DFT results

Q: What does hybrid DFT (HSE06) give for GeV₄Te₄S₄ [F-43m]?
A: The theoretical minimum direct band gap is 0.27 eV.

Task: estimate the DFT (r2SCAN) result for AlPO4 [P21].
Answer: theoretical minimum direct band gap 6.29 eV

Q: What does hybrid DFT (HSE06) give for HgSO₄·H₂O [Pna2₁]?
A: The theoretical minimum direct band gap is 3.84 eV.

Task: estimate the hybrid DFT (HSE06) result for In₄Ge₃O₁₂ [P-1].
Answer: theoretical minimum direct band gap 2.71 eV

Q: What does hybrid DFT (HSE06) give for (NH₄)₄(CO₃)(HCO₃)₂·H₂O [Fmm2]?
A: The theoretical minimum direct band gap is 6.71 eV.

Task: estimate the hybrid DFT (HSE06) result for Ba₄In₆O₁₃ [Iba2].
Answer: theoretical minimum direct band gap 1.76 eV, density ρ 6.64 g/cc and decomposition energy ΔEd (compound minus competing phases) 36 meV/atom

Task: estimate the r2SCAN+rVV10 result for RbLiPbO3 [P21/m].
Answer: theoretical minimum direct band gap 1.87 eV

Task: estimate the r2SCAN+U result for NbV₂O₆ [P1].
Answer: theoretical minimum direct band gap 1.12 eV

Q: What does hybrid DFT (HSE06) give for Zn₄MnS₅ [P3m1]?
A: The theoretical minimum direct band gap is 3.08 eV.

Q: What does r2SCAN+U give for Ga₂VO₄ [P4₁22]?
A: The theoretical minimum direct band gap is 0.41 eV.

Q: What does hybrid DFT (HSE06) give for Al₂SbAs [I-42d]?
A: The theoretical minimum direct band gap is 1.83 eV.

Task: estimate the hybrid DFT (HSE06) result for Ge₃TeSe₂ [P3m1].
Answer: theoretical minimum direct band gap 0.82 eV

Q: What does hybrid DFT (HSE06) give for CaGe₄O₉ [C2]?
A: The theoretical minimum direct band gap is 4.32 eV.

Q: What does hybrid DFT (HSE06) give for NaMgAs [F-43m]?
A: The theoretical minimum direct band gap is 1.69 eV.

Task: estimate the hybrid DFT (HSE06) result for K2HgGeSe4 [I-42m].
Answer: theoretical minimum direct band gap 2.51 eV and theoretical energy gap including spin-orbit interaction 2.31 eV

As measured, In2S3 (β, I41/amd) has a smallest direct gap of 2.0 eV (300 K, optical) and a density of 4.613 g/cm³ (single crystal).
Task: estimate the hybrid DFT (HSE06) result for In₂S₃ [Cc].
Answer: theoretical minimum direct band gap 2.13 eV, density ρ 3.95 g/cc and decomposition energy ΔEd (compound minus competing phases) 24 meV/atom

Q: What does hybrid DFT (HSE06) give for Li₂BaTe₂ [P-3m1]?
A: The theoretical minimum direct band gap is 3.35 eV.

Task: estimate the hybrid DFT (HSE06) result for SiPN₃ [Cc].
Answer: theoretical minimum direct band gap 5.89 eV

Task: estimate the hybrid DFT (HSE06) result for Rb₃AuPb₄ [Pmmn].
Answer: theoretical minimum direct band gap 0.86 eV and theoretical energy gap including spin-orbit interaction 0.72 eV

Task: estimate the hybrid DFT (HSE06) result for NaAu₄F₅ [I4/m].
Answer: theoretical minimum direct band gap 0.39 eV

Task: estimate the hybrid DFT (HSE06) result for YI₂Cl [C2/m].
Answer: theoretical minimum direct band gap 3.88 eV

Experiment gives GaAs0.75Sb0.25 (alloy, F-43m) a band gap of 1.08 eV (film, 300 K, photoemission).
Task: estimate the hybrid DFT (HSE06) result for Ga₄SbAs₃ [P-43m].
Answer: theoretical minimum direct band gap 0.83 eV

As measured, CaSe (Fm-3m) has a smallest direct gap of 4.9 eV (NaCl type, single crystal, 2 K, direct gap at X point).
Task: estimate the hybrid DFT (HSE06) result for rock-salt CaSe [Fm-3m].
Answer: theoretical minimum direct band gap 4.03 eV

Q: What does r2SCAN+U give for CaFeO(AsO₄) [P2₁2₁2₁]?
A: The theoretical minimum direct band gap is 2.38 eV.